Computed values

According to r2SCAN meta-GGA, Li2IrO4 (space group P2/c) has a largest atomic moment of 0.89 μB, a magnetisation of 0.00 T and a lead of parallel spins over the best other order of -240.1 meV per magnetic atom.